First-principles data

reaction Ru(PhEt)* + O* → Ru(cyclo[C(CHCH3)CHCHCHCHCH])* + OH* on Ru(0001), PhEt: ethylbenzene; r2SCAN+rVV10//rev-vdW-DF2 (remark: the same calculation in rev-vdW-DF2 missed its lab check; the barrier may be too low, as DFT didn't follow the whole path); Ea relative to separately adsorbed reactants: 1.53 eV
reaction MoO2Cl2* + B* → MoO2Cl* + BCl* on the Mo(110) surface; r2SCAN+rVV10//rev-vdW-DF2 (remark: the same calculation in rev-vdW-DF2 missed its lab check); Ea relative to separately adsorbed reactants: 0.99 eV
reaction CH3CH2C(O)CHCCHC* + O* → CH3CH2C(O)CHCCC* + OH* on the Ir(211) surface; RPBE//rev-vdW-DF2; Ea relative to separately adsorbed reactants: 1.98 eV
reaction CH3CNC* + O* → CH2CNC* + OH* on the Rh(111) surface; rev-vdW-DF2 (remark: this method missed its lab check); Ea relative to separately adsorbed reactants: 1.08 eV